Simulation summary

monoclinic ordered Rb₀.₂₅K₀.₅Na₀.₂₅Br [P2/m], +1.5% biaxial strain in the (001) plane by rev-vdW-DF2 => theoretical E_g 3.86 eV
monoclinic SbAsSSe₂ [C2/m] by rVV10 => Voigt–Reuss–Hill shear modulus 23.55 GPa, Hill-averaged Young's modulus 59.10 GPa, ω_max(Γ) of the simulation cell 227.5 1/cm, Poisson's ratio (Voigt–Reuss–Hill average) 0.255
tetragonal ordered ZrSiSe₀.₂₅S₀.₇₅ [I4mm] by r²SCAN => bulk modulus K 118 GPa
tetragonal BaLaNb₂O₆ [P4/mmm] by HSE => heat of formation -2.84 eV atom⁻¹
trigonal Sc₂PtGa₃ [P3m1] by GGA-PBEsol => DOS near E_F (about ±0.2 eV) 0.564 states/eV per atom, Voigt–Reuss–Hill shear modulus 46.62 GPa, Hill-averaged Young's modulus 120.7 GPa, elastic stiffness c11 195.0 GPa, elastic stiffness c12 99.99 GPa, elastic stiffness c13 72.95 GPa
tetragonal Pb₆CdSe₇ [I4/mmm], -0.5% biaxial strain in the (110) plane by GW (G₀W₀@r2SCAN) (remark: doubtful: the step to a band edge, which was taken from another method's bands, may not hold here) => theoretical E_g 0.90 eV
ZrTi3Pb2O4 [Amm2] by r2SCAN+rVV10 => net spin moment 0.26 μB per atom
tetragonal V₂RhSi₂ [P4/mbm], on the lattice of Ti2RhSi2 by HISS => net spin moment 0.63 μB per atom
orthorhombic PdNi₃Si₄ [Amm2], -2% biaxial strain in the (100) plane by r2SCAN+rVV10 => volume per atom 11.8 Å³ per atom
monoclinic LaGaZn [C2/m] by HSE => volume per atom 22.8 Å³ per atom
TiNi4 [I4/m] by HSE => volume per atom 11.3 Å³ per atom
rhombohedral RbCrS₂ [R3m], -1% biaxial strain in the (10-10) plane by MS-PBEl => volume per atom 21.9 Å³ per atom